Simulation summary

Formula  Space group  System  Functional  Remark  Result
wurtzite AlN  -  nearest-neighbor v_Al–Mg_Al pair, net spin 2 μB at charge +2 and 1 μB at charge +1, in a metastable form at charge +1  r²SCAN  the same atoms are lower as another defect; one charge is never the lowest (negative U); such energies were too low in their lab check  classical (Franck-Condon) emission energy for radiative electron capture at charge +2 3.98 eV; Franck-Condon photoionization energy for hole release from charge +2 0.93 eV
hexagonal GaN  -  nearest-neighbor As_N–As_N pair, net spin 0 μB at charge +2 and 1 μB at charge +1  HSE  such energies were too low in their lab check  classical (Franck-Condon) emission energy for radiative electron capture at charge +2 1.08 eV; Franck-Condon photoionization energy for electron release from charge +1 2.90 eV; vertical emission energy for recombination of a valence band hole with the defect in charge state +1 0.31 eV; Franck-Condon photoionization energy for hole release from charge +2 2.13 eV
β-Ga2O3  C2/m  Ca on Ga's site next to a vacancy of Ga, on the Ga site with 4 O neighbours at a mean 1.84 Å and the Ga site with 6 O neighbours at a mean 2.00 Å, net spin 2 μB at charge 0 and 1 μB at charge -1  r²SCAN  the same atoms are lower as another defect; the spin is unsure; such energies were too low in their lab check  classical (Franck-Condon) emission energy for radiative electron capture at charge 0 1.09 eV; Franck-Condon photoionization energy for electron release from charge -1 2.85 eV
Si2N2O  Cmc2_1, #36  B_Si, net spin 2 μB at charge +1 and 1 μB at charge 0  HISS  such values missed their lab check  classical (Franck-Condon) emission energy for radiative electron capture at charge +1 5.51 eV; Franck-Condon photoionization energy for hole release from charge +1 1.92 eV
zinc-blende GaAs  -  Ta_Ga, net spin 0 μB at charge +2 and 1 μB at charge +1  HISS  such values missed their lab check  classical (Franck-Condon) emission energy for radiative electron capture at charge +2 1.44 eV; Franck-Condon photoionization energy for hole release from charge +2 0.27 eV
cubic Y2O3  -  Bi_Y, on the Y site with 6 O neighbours at a mean 2.28 Å, net spin 0 μB at charge +2 and 1 μB at charge +1  DD-r2SCAN  one charge is never the lowest (negative U); such values missed their lab check  classical (Franck-Condon) emission energy for radiative electron capture at charge +2 2.65 eV; Franck-Condon photoionization energy for electron release from charge +1 5.53 eV
HfZrO4  Pc, #7  Au_Hf, net spin 0 μB at charge -1 and 1 μB at charge -2  HISS  such values missed their lab check  classical (Franck-Condon) emission energy for radiative electron capture at charge -1 1.48 eV; Franck-Condon photoionization energy for electron release from charge -2 4.42 eV
rhombohedral perovskite LaAlO3  -  Co_Al, net spin 0 μB at charge 0 and 1 μB at charge -1, in a metastable form at charge -1  HSE  a lower electronic state was found; such energies were too low in their lab check  classical (Franck-Condon) emission energy for radiative electron capture at charge 0 0.94 eV; Franck-Condon photoionization energy for electron release from charge -1 3.59 eV; vertical emission energy for recombination of a valence band hole with the defect in charge state -1 1.88 eV; Franck-Condon photoionization energy for hole release from charge 0 4.53 eV
zircon-type HfSiO4  -  Ni_Hf, net spin 3 μB at charge +1 and 2 μB at charge 0  r²SCAN  the spin is unsure; such energies were too low in their lab check  classical (Franck-Condon) emission energy for radiative electron capture at charge +1 4.59 eV; Franck-Condon photoionization energy for hole release from charge +1 1.41 eV
Ge-I  -  Pd_Ge, net spin 1 μB at charge +1 and 0 μB at charge 0  r²SCAN  the spin is unsure; one charge would lose its carrier to a band; such energies were too low in their lab check  classical (Franck-Condon) emission energy for radiative electron capture at charge +1 0.44 eV
beta-Si3N4  -  nearest-neighbor H_i–H_i pair, net spin 1 μB at charge -1 and 0 μB at charge -2, in a metastable form at charge -1  DD-r2SCAN  one charge is never the lowest (negative U); the pair isn't bound at some charges; such values missed their lab check  classical (Franck-Condon) emission energy for radiative electron capture at charge -1 2.08 eV; Franck-Condon photoionization energy for electron release from charge -2 4.98 eV; vertical emission energy for recombination of a valence band hole with the defect in charge state -2 1.97 eV; Franck-Condon photoionization energy for hole release from charge -1 4.87 eV
monoclinic HfO2  -  nearest-neighbor v_O–Ca_Hf pair, on the O site with 3 Hf neighbours at a mean 2.08 Å, net spin 0 μB at charge +2 and 1 μB at charge +1, in a metastable form at charge +2  HSE  may be a broken-symmetry spin state; one charge is never the lowest (negative U); such energies were too low in their lab check  classical (Franck-Condon) emission energy for radiative electron capture at charge +2 4.19 eV